Compound  Symmetry  System  Method  Remark  Result
MnNiCu2  I4/mmm, #139  (100) slab, slab thickness = 3.5 Å  DFT (PBEsol)  -  net spin moment 1.18 μ_B/atom
PdAu2Zn5  C2/m, #12  substitutional platinum impurity at the palladium site (Pt_Pd), substituted fraction x = 1/4  HISS  -  DOS near E_F (about ±0.4 eV) 0.188 states/eV per atom
Ta2WMoS8  Imm2, #44  substitutional oxygen impurity at the sulfur site (O_S) (site 3 of 4), substituted fraction x = 1/16  rVV10  -  substitution energy -2.02 eV
TiPd  -  (100)-oriented film, ca. 11 Å thick  MS-B86bl  -  vacuum work function 4.02 eV
LaLuAl2O6  P4/mmm  -  HISS  -  CBM effective mass 0.45 m0
HfZr3Ni2Ge2Si2  Cm  -  DFT (PBEsol)  -  atomic volume 16.0 Å³/atom
MgNi5P2  Immm, #71  (010) slab, slab thickness = 15.9 Å  r2SCAN meta-GGA  -  vacuum work function 4.07 eV
SrCaAg3  Cmcm, #63  substitutional hafnium impurity at the calcium site (Hf_Ca), substituted fraction x = 1/6  r²SCAN+D3(BJ)  doubtful: it includes the strain energy of another functional's geometry  substitution energy 1.54 eV
Sr2Zr2Sb2OF2  I4/mmm, #139  -  r2SCAN meta-GGA  -  DOS near E_F (about ±0.2 eV) 0.318 states/eV per atom
Ga2AlAs2Sb  Imm2  -  SevenNet-0+D3(BJ) (machine-learned potential)  -  atomic volume 24.7 Å³/atom
Ir2RhGa6  P-3m1, #164  -  WC  -  DOS near E_F (about ±0.4 eV) 0.419 states/eV per atom
Pb2Sn4S3Se3  P2/m, #10  (110) slab, slab thickness = 3.6 Å  DFT-LDA  -  calculated band gap 0.31 eV
MgLaPd2Zn  I-4m2, #119  (100) slab, slab thickness = 4.0 Å  r²SCAN+SOC  -  calculated band gap 0.00 eV
Ti3Mo2Al2C3  R3m, #160  neutral vacancy on the molybdenum sublattice (V_Mo) (site 1 of 2), 40-atom supercell, referenced to the pure elements  DFT (PBEsol)  -  energy of formation 3.34 eV
Rh  R-3m, #166  (0001) slab, slab thickness = 4.4 Å  r2SCAN meta-GGA  -  surface energy 2.17 J m-2
V2HfMoO8  Cmm2, #35  (100) slab, slab thickness = 9.8 Å  HSE06 hybrid DFT  doubtful: it includes the strain energy of another functional's geometry  surface energy 0.80 J m-2
Sn4PtS10  P-3m1, #164  neutral vacancy on the tin sublattice (V_Sn) (site 2 of 2), 45-atom simulation cell  r²SCAN+D3(BJ)  -  calculated max. energy gap near E_F 0.265 eV; calculated electronic gap between occupied and empty levels 0.265 eV
Y3PtAu2In3  P31m  -  r2SCAN meta-GGA  -  unit-cell edge length a 7.732 Å; cell parameter along the c axis 3.892 Å
Hf2SnGeO8  Pmmm  neutral Hf vacancy (site 2 of 3), 24-atom cell  TPSS  -  calculated max. energy gap near E_F 1.964 eV; calculated electronic gap between occupied and empty levels 0.000 eV
Pt7PdGe2Si6  Pm  neutral Pt vacancy (site 3 of 7), 32-atom cell, from the pure elements  r2SCAN meta-GGA  -  energy of formation 1.36 eV
Zr2N2Se  P63/mmc, #194  (10-11) slab, slab thickness = 9.2 Å  HSE06 hybrid DFT  -  ionization potential (IP) 6.16 eV
beta-TiCu3  -  (100) slab, slab thickness = 6.4 Å  WC  doubtful: it includes the strain energy of another functional's geometry  surface energy 2.26 J m-2
FeRh2Co  I-4m2, #119  (100) slab, slab thickness = 5.5 Å  HSE06 hybrid DFT  doubtful  vacuum work function 4.46 eV
FeNbO4  C2/m, #12  -  SCAN+rVV10  -  total magnetization of the cell 30 Bohr magnetons; largest local magnetic moment (spin contribution) 4.149 Bohr magnetons